{"compound": "monoclinic Na2HgGeSSe3", "space_group": "No. 8", "method": "TM", "effective mass of electrons [m_e]": 0.16}
{"compound": "tetragonal BeS", "space_group": "No. 136", "system": "biaxially strained by +3% in the (001) plane", "method": "r2SCAN", "strain energy [meV/atom]": 14.33, "average in-plane stress (tensile positive) [GPa]": 5.020}
{"compound": "orthorhombic Sc4As3Te", "space_group": "No. 65", "method": "r2SCAN", "density of states N(E) averaged over approximately E_F ± 0.4 eV [states/eV per atom]": 0.298, "highest phonon frequency at q = 0 for the cell used in the calculation [1/cm]": 279.8}
{"compound": "orthorhombic Ti2RuSi2", "space_group": "No. 71", "system": "biaxially strained by +1.6% in the (001) plane", "method": "PBEsol", "theoretical band gap [eV]": 0.00}